According to ωB97X-D3(BJ), the gas-phase Al(C₂H₅)₃ + OH → Al(C₂H₄)(C₂H₅)₂ + H₂O abstraction transition state (doublet path) has a distance between the C and H atoms of the bond being broken of 1.40 Å, a Mayer bond order (MBO) of the C–H bond being broken of 0.52, a forming O–H bond length of 1.25 Å and a MBO(O···H) for the bond being formed of 0.42. According to ωB97X-D3(BJ), the gas-phase abstraction Ru(C2H5)Cp(CO)2 + NH2 → Ru(C2H4)Cp(CO)2 + NH3 has a C–H bond distance (reacting bond, first reactant) of 1.10 Å, a Mayer bond index for the C-H bond that reacts in the first reactant of 0.97, a q_Hirshfeld(Ru) in the first reactant of 0.33 e and a Hirshfeld charge of the reaction-site C atom in the first reactant of -0.14 e. According to ωB97X-D3(BJ), the transition state of the gas-phase abstraction Zn(CH3)2 + CH3 → Zn(CH2)(CH3) + CH4 (doublet path) has a distance between the C and H atoms of the bond being broken of 1.31 Å, a Mayer bond order (MBO) of the C–H bond being broken of 0.56, a forming C–H bond length of 1.39 Å and a MBO(C···H) for the bond being formed of 0.49. According to ωB97X-D3(BJ), the gas-phase abstraction Ru(cymene)(chd) + H → Ru(cyclo[CH2CHCHCHCHCH])(cymene) + H2 (chd: 1,3-cyclohexadiene, cymene: p-cymene) has a C–H bond distance (reacting bond, first reactant) of 1.11 Å, a Mayer bond index for the C-H bond that reacts in the first reactant of 0.93, a q_Hirshfeld(Ru) in the first reactant of 0.32 e and a Hirshfeld charge of the reaction-site C atom in the first reactant of -0.08 e. According to ωB97X-D3(BJ), gaseous CH2FI (name: fluoroiodomethane) has a central atom–ligand distance d(C–H) of 1.088 Å, a C–F distance of 1.366 Å, a C–I distance of 2.128 Å, a minimum F-C-H angle of 109 deg, a max. bond angle F-C-H of 110 deg and a bond angle ∠(F–C–I) of 111 deg. According to ωB97X-D3(BJ), the transition state of the gas-phase abstraction Ru(PhEt)(chd) + CH3 → Ru(cyclo[CH2CHCHCHCHCH])(PhEt) + CH4 (doublet path; PhEt: ethylbenzene, chd: 1,3-cyclohexadiene) has a distance between the C and H atoms of the bond being broken of 1.27 Å, a Mayer bond order (MBO) of the C–H bond being broken of 0.56, a forming C–H bond length of 1.43 Å and a MBO(C···H) for the bond being formed of 0.48. At the ωB97X-D3(BJ) level, the gas-phase abstraction Ru(PhEt)(chd) + CH3 → Ru(cyclo[CH2CHCHCHCHCH])(PhEt) + CH4 (PhEt: ethylbenzene, chd: 1,3-cyclohexadiene) shows a C–H bond distance (reacting bond, first reactant) of 1.11 Å, a Mayer bond index for the C-H bond that reacts in the first reactant of 0.94, a q_Hirshfeld(Ru) in the first reactant of 0.32 e and a Hirshfeld charge of the reaction-site C atom in the first reactant of -0.08 e. According to ωB97X-D3(BJ), the reactant complex of the gas-phase abstraction Zn(C2H5)2 + Cl → Zn(C2H4)(C2H5) + HCl (doublet) has a d(C–H) for the bond broken by the reaction of 1.10 Å, a C-H MBO (bond broken on reaction) of 0.96, a separation of the chlorine and hydrogen atoms between which the reaction forms a bond of 3.18 Å and a Mayer bond order (MBO) of the Cl–H bond created during the reaction of 0.00. At the ωB97X-D3(BJ) level, gaseous CH2BrI (name: bromoiodomethane) shows a central atom–ligand distance d(C–H) of 1.084 Å, a C–Br distance of 1.917 Å, a C–I distance of 2.112 Å, a bond angle ∠(Br–C–H) of 108 deg, a bond angle ∠(Br–C–I) of 113 deg and a ∠H–C–H of 111 deg. At the ωB97X-D3(BJ) level, gaseous CHI3⁺ (doublet, rearranged, cation of: triiodomethane) shows a C–H distance of 1.084 Å and a shortest C–I interatomic distance of 2.075 Å. According to ωB97X-D3(BJ), the gas-phase abstraction Mo(PhEt)2 + H → Mo(cyclo[C(CH2CH2)CHCHCHCHCH])(PhEt) + H2 (PhEt: ethylbenzene) has a C–H bond distance (reacting bond, first reactant) of 1.10 Å, a Mayer bond index for the C-H bond that reacts in the first reactant of 0.97, a q_Hirshfeld(Mo) in the first reactant of 0.24 e and a Hirshfeld charge of the reaction-site C atom in the first reactant of -0.12 e. According to ωB97X-D3(BJ), the gas-phase abstraction Pt(CH3)2(cod) + Cl → Pt(CH2)(CH3)(cod) + HCl (cod: 1,5-cyclooctadiene) has a C–H bond distance (reacting bond, first reactant) of 1.10 Å, a Mayer bond index for the C-H bond that reacts in the first reactant of 0.96, a q_Hirshfeld(Pt) in the first reactant of 0.36 e and a Hirshfeld charge of the reaction-site C atom in the first reactant of -0.27 e. At the ωB97X-D3(BJ) level, the reactant complex of the gas-phase abstraction Ir(MeCp)(chd) + CH3 → Ir(cyclo[C(CH2)CHCHCHCH])(chd) + CH4 (doublet; chd: 1,3-cyclohexadiene) shows a d(C–H) for the bond broken by the reaction of 1.10 Å, a C-H MBO (bond broken on reaction) of 0.96, a separation of the carbon and hydrogen atoms between which the reaction forms a bond of 2.84 Å and a Mayer bond order (MBO) of the C–H bond created during the reaction of 0.02. At the ωB97X-D3(BJ) level, the reactant complex of the gas-phase abstraction Ru(cymene)(tmm) + CH3 → Ru(cyclo[C(C(CH3)2)CHCHC(CH3)CHCH])(tmm) + CH4 (doublet; cymene: p-cymene, tmm: trimethylenemethane) shows a d(C–H) for the bond broken by the reaction of 1.10 Å, a C-H MBO (bond broken on reaction) of 0.92, a separation of the carbon and hydrogen atoms between which the reaction forms a bond of 2.94 Å and a Mayer bond order (MBO) of the C–H bond created during the reaction of 0.00. According to ωB97X-D3(BJ), the gas-phase abstraction Ru(CH2CHCHCH2)(PhEt) + CH3 → Ru(cyclo[C(CH2CH2)CHCHCHCHCH])(CH2CHCHCH2) + CH4 (PhEt: ethylbenzene) has a C–H bond distance (reacting bond, first reactant) of 1.10 Å, a Mayer bond index for the C-H bond that reacts in the first reactant of 0.97, a q_Hirshfeld(Ru) in the first reactant of 0.32 e and a Hirshfeld charge of the reaction-site C atom in the first reactant of -0.12 e. At the ωB97X-D3(BJ) level, the initial complex formed between PtCl₂(CO) and CH₄ in the gas phase before the oxidative-addition step that yields PtH(CH₃)Cl₂(CO) (singlet) shows a d(C–H) for the bond broken by the reaction of 1.12 Å, a C-H MBO (bond broken on reaction) of 0.86, a separation of the platinum and carbon atoms between which the reaction forms a bond of 2.40 Å, a Mayer bond order (MBO) of the Pt–C bond created during the reaction of 0.24, a separation of the platinum and hydrogen atoms between which the reaction forms a bond of 2.06 Å and a Mayer bond order (MBO) of the Pt–H bond created during the reaction of 0.13. According to PBE0-D3(BJ), gaseous CHF3 has a C-H bond distance, center to ligand of 1.091 Å, a C-F bond distance, center to ligand of 1.332 Å, a q_IAO of the central C of 0.73 e and a Bader partial charge on the C centre of 1.89 e. According to ωB97X-D3(BJ), the reactant complex of the gas-phase abstraction Cu(iPr-amd) + OH → Cu(CH3CH(CH3)NC(CH3)NC(CH3)CH3) + H2O (doublet; iPr-amd: N,N'-diisopropylacetamidinate) has a d(C–H) for the bond broken by the reaction of 1.11 Å, a C-H MBO (bond broken on reaction) of 0.91, a separation of the oxygen and hydrogen atoms between which the reaction forms a bond of 5.33 Å and a Mayer bond order (MBO) of the O–H bond created during the reaction of 0.00. At the ωB97X-D3(BJ) level, the gas-phase abstraction Rh(cod)Cp + OH → Rh(cyclo[CH2CH2CHCHCH2CHCHCH])Cp + H2O (cod: 1,5-cyclooctadiene) shows a C–H bond distance (reacting bond, first reactant) of 1.10 Å, a Mayer bond index for the C-H bond that reacts in the first reactant of 0.93, a q_Hirshfeld(Rh) in the first reactant of 0.35 e and a Hirshfeld charge of the reaction-site C atom in the first reactant of -0.08 e. At the ωB97X-D3(BJ) level, the gas-phase abstraction Ru(C2H5)Cp(CO)2 + H → Ru(C2H4)Cp(CO)2 + H2 shows a C–H bond distance (reacting bond, first reactant) of 1.10 Å, a Mayer bond index for the C-H bond that reacts in the first reactant of 0.97, a q_Hirshfeld(Ru) in the first reactant of 0.33 e and a Hirshfeld charge of the reaction-site C atom in the first reactant of -0.14 e. According to ωB97X-D3(BJ), gaseous CH2Br⁻ (singlet, anion of: bromomethyl radical) has a central atom–ligand distance d(C–H) of 1.106 Å, a C–Br distance of 2.081 Å, a bond angle ∠(Br–C–H) of 98 deg and a ∠H–C–H of 104 deg. According to ωB97X-D3(BJ), the transition state of the gas-phase oxidative addition Rh(C2H4)Cp + CH4 → RhH(C2H4)(CH3)Cp (singlet path) has a distance between the C and H atoms of the bond being broken of 1.52 Å, a Mayer bond order (MBO) of the C–H bond being broken of 0.35, a forming Rh–C bond length of 2.14 Å, a MBO(Rh···C) for the bond being formed of 0.66, a forming Rh–H bond length of 1.55 Å and a MBO(Rh···H) for the bond being formed of 0.61. According to ωB97X-D3(BJ), gaseous CHClBr2⁻ (doublet, in loosely held pieces, anion of: dibromochloromethane) has a C–H distance of 1.098 Å, a C–Cl distance of 1.702 Å and a shortest C–Br interatomic distance of 1.865 Å. According to ωB97X-D3(BJ), the gas-phase abstraction Ni(dmap)2 + OH → Ni(CH3N(CH3)CHCH(CH3)O)(dmap) + H2O (dmap: 1-dimethylamino-2-propoxide) has a C–H bond distance (reacting bond, first reactant) of 1.10 Å, a Mayer bond index for the C-H bond that reacts in the first reactant of 0.90, a q_Hirshfeld(Ni) in the first reactant of 0.17 e and a Hirshfeld charge of the reaction-site C atom in the first reactant of -0.03 e.